Computed values

evGW0@r²SCAN gives CdZn2HgSTe3 [Amm2] a computed Eg of 0.97 eV.